Calculated properties

Within r2SCAN meta-GGA, a (100) slab of ZrCa4N4 (P-1) is found to have a surface energy γ of 1.2 J m⁻².
A (301) slab of Cu9SrSi2 (I4_1/amd) was studied in r2SCAN meta-GGA, where its surface energy γ equals 1.4 J m⁻².
A (101) slab of C2SO4F4 (P2_1/c) was studied in r²SCAN+rVV10, where its surface energy γ equals 0.1 J m⁻².
Within DFT (PBEsol), the (001) surface of Ti3Pd5 (P4/mmm) is found to have a surface energy γ of 2.1 J m⁻².
Within r²SCAN+rVV10, a (011) slab of PtTe7Se32 (P1) (remark: perhaps lowered by a distortion) is found to have a surface energy γ of 0.2 J m⁻².
Within r²SCAN+rVV10, a (100) slab of defect chalcopyrite Ga2HgS4 is found to have a surface energy γ of 0.6 J m⁻².
A (110) slab of PtTi2ScN (I4/mcm) was studied in r2SCAN meta-GGA, where its surface energy γ equals 2.3 J m⁻².
Within r2SCAN meta-GGA, a (11-21) slab of hexagonal NbSi2 is found to have a surface energy γ of 2.0 J m⁻².
Within r2SCAN meta-GGA, a (110) slab of Mg7Si8O24 (C2/m) is found to have a surface energy γ of 1.1 J m⁻².
The (0001) surface of Li3Ni4Si2 (P-3m1) (no spin) was studied in r2SCAN meta-GGA, where its surface energy γ equals 0.8 J m⁻².
Within r2SCAN meta-GGA, a (11-20) slab of Ni3Zr2Si (P6_3/mmc) (spin-paired calculation) is found to have a surface energy γ of 2.2 J m⁻².
Within r2SCAN meta-GGA, the (11-20) surface of Pd5Pt3 (R-3m) is found to have a surface energy γ of 1.9 J m⁻².
Within r2SCAN meta-GGA, a (0001) slab of InPbO2 (R-3m) is found to have a surface energy γ of 0.5 J m⁻².
A (001) slab of CuBiO2 (P2_1/m) was studied in r²SCAN+rVV10, where its surface energy γ equals 0.3 J m⁻².
Within DFT (PBEsol), a (103) slab of alpha-ThSi2 is found to have a surface energy γ of 1.1 J m⁻².
Within r2SCAN meta-GGA, a (111) slab of LiSCN (Pnma) is found to have a surface energy γ of 0.1 J m⁻².